First-principles data

a-InGaZnO4 at a low density of 5.24 g/cm³, O atom (of a hydroxyl; neighbours In at 2.02 Å (which has 4 O), In at 2.12 Å (5 O); H at 0.996 Å; 1.0 Å from the defect) at interstitial H (charge +1; as a hydroxyl; nearest metals Zn at 2.4 Å, In at 2.5 Å, In at 2.7 Å, In at 2.7 Å and Zn at 3.6 Å)
functional: HSE06 on r2SCAN geometries
remark: such values missed their lab check; a learned potential made the glass
quadrupole coupling C_Q of ¹⁷O: 7.18 MHz
field-gradient asymmetry η: 0.28